Compound	Space group	Method	Total magnetic moment per atom [μB per atom]
B19 VPt	#51	r2SCAN	0.00